Computed values

crystal; symmetry; case; method; remark; result; measured
1T-HfSe₂; -; [1-100]–[11-20] shear strain: +1.8%; rev-vdW-DF2; doubtful: two programs disagree under rev-vdW-DF2; calculated band gap 0.40 eV; unstrained HfSe2 (CdI2 type, P-3m1): band gap 1.13 eV (indirect, optical absorption)
AgHSe; Aem2; +3% biaxial strain in the (100) plane; HSE06+D3(BJ); "doubtful: it relaxed to a cell whose proportions differ from the given one's by over 8%; without LO-TO splitting"; highest zone-center phonon 2348 cm-1; -
NaSe; C2/m; -; vdW-DF-cx; -; volume 25.0 Å³/atom; -
Cs₂CdS₂; #72; (010) biaxial strain, ε = +0.8%; LDA; -; "energy relative to the unstrained cell 0.616 meV/atom; mean in-plane stress, positive in tension 0.381 GPa"; -